First-principles data

At the AM05 level, tetragonal TiAgCu (#107) shows a net moment of 0.0 μB per atom.

According to HSE06, hexagonal NiCN2 (#187) (at p = 4 GPa) has a net moment of 0.0 μB per atom.

At the r2SCAN level, cubic NaMoGa2F6 (#225) shows a net moment of 0.3 μB per atom.

At the optB88-vdW+U level, CrAlS3 (Cmc21) shows a net moment of 0.6 μB per atom.

At the v2-sregTM level, orthorhombic Fe5Ru (#65) shows a net moment of 2.2 μB per atom.

According to PBEsol+SOC, tetragonal FeIr3 (#123) ((001) in-plane biaxial strain of +2.25%, no out-of-plane cell relaxation) has a net moment of 0.0 μB per atom.

According to optB88-vdW, trigonal Fe7Al2 (#164) ((0001) in-plane biaxial strain of +1.2%) has a net moment of 1.7 μB per atom.

According to LDA, trigonal Hf2VSSe5 (#156) (in the Hf2SnSSe5 lattice) has a net moment of 0.1 μB per atom.